We ran r²SCAN+rVV10 on an I atom (bonded to 3 La of the surface) of reacted SiH2I2 (split into H2ISi (on La and O) and I (on La)) on bare hexagonal La2O3(0001) (coverage 0.83 per nm²) (remark: other products may be lower) and found that its shortest I(adsorbate)–La(surface) bond length is 3.50 angstrom, its max. I-La bond length (adsorbate-substrate) is 3.54 angstrom and its Δz above the uppermost heavy atom of the adsorbate-free surface is 2.1 angstrom.